Simulation summary

vanadium iron gallium nitride V2FeGaN in P4/mmm by GGA-PBEsol → DOS within ~0.2 eV of E_F 0.852 states/eV per atom, spin polarization P close to the Fermi level -9.59 %, largest on-site spin moment 1.476 μB
RuPt6Ni in P4/mmm, on the lattice of RuIr6Ni by HSE (remark: doubtful) → net spin moment 0.68 Bohr magnetons per atom
rubidium potassium silver antimonide Rb2KAg3Sb2 in R-3m by HSE → calculated E_g (direct) 1.915 eV
lithium cadmium silicide Li2CdSi in Fm-3m by r²SCAN → elastic stiffness c44 52.98 GPa, Poisson's ratio (Hill) 0.327